First-principles data

monoclinic HfW3C2N2 in #12 by HISS => average volume per atom 10.6 Å3/atom
monoclinic TiMn2S6 in #12, under an applied pressure of 1 GPa by rev-vdW-DF2 => average volume per atom 17.6 Å3/atom
HfIrIn5 in P4/mmm by vdW-DF-C09 => average volume per atom 21.6 Å3/atom
monoclinic V4Pd5Pt3 in #5, (001)-plane biaxial strain: +3% by PET-OMat-S (machine-learned potential) => average volume per atom 15.0 Å3/atom